First-principles data

At the an optimally tuned hybrid (PBE-based) level, SrAg2SnS4 in I222 shows a tuned fraction of short-range exact exchange of 27.9 % and a spread of the WF selected for tuning of 2.17 Å². According to an optimally tuned hybrid (PBE-based), LaAsOS2 in P2_1/c, no. 14 has a tuned fraction of short-range exact exchange of 29.3 % and a spread of the WF selected for tuning of 2.22 Å².